optB88-vdW run on orthorhombic Ru5Nb (Cmmm), (100) facet, 5.7 Å slab finished: DOS near EF (about ±0.2 eV) = 1.599 states/eV per atom
PET-MAD-S 1.6 (machine-learned potential) run on hexagonal Al2CuTi6 (P-62m) finished: V/N = 16.4 Å³/atom